First-principles data

Q: What does DFT-PBEsol give for Cr on B's site in zinc-blende BP (F-43m) (neutral, 3 unpaired electrons) (remark: rough, as its electronic state depends on the k-points)?
A: The Cr–P distance to the 4 nearest P neighbors is 2.19 Å.